Simulation summary

compound; system; theory; remark; result
carbon interstitial (C_i) in the vicinity of the SiO₂–4H-SiC(11-20) interface; in amorphous SiO₂, 0.9 Å from interface 1, coordinated by 1 C and 2 Si in charge state +2 and by 1 C and 2 Si in charge state -2; HSE06; "one site in one model; the defect moves or rebonds away from this site"; "net magnetic moment (spin only) in charge state -2 0.00 μ_B; nearest-neighbor distance of the C atom, to C, charge state -2 1.587 Å; intrinsic atomic orbital (IAO) partial charge of C in charge state -2 -0.96 e"
oxygen vacancy with incorporated fluorine near the interface of amorphous SiO₂ on amorphous InGaZnO₄, model 2; z = 1.7 Å into amorphous SiO₂, with z = 0 at interface 1; HSE06; one site in one model; "net magnetic moment (spin only) in charge state +1 0.00 μ_B; nearest-neighbor distance of the F atom, to Si, charge state +1 1.697 Å; intrinsic atomic orbital (IAO) partial charge of F in charge state +1 -0.47 e"
interstitial H near the interface of SiO2 on Si(001) under 1.5% biaxial compression; 8.3 Å into the Si from interface 1, bonded to 2 Si at charge +1, bonded to 1 Si at charge -1; HSE06; one site in one model; "net magnetic moment (spin only) in charge state +1 0.00 μ_B; nearest-neighbor distance of the H atom, to Si, charge state +1 1.585 Å; intrinsic atomic orbital (IAO) partial charge of H in charge state +1 -0.12 e"